DFT results

| Compound | Space group | Functional | Volume [Å3/atom] |
|---|---|---|---|
| LaZnGa | P6₃/mmc | PET-OMat-S (machine-learned potential) | 23.5 |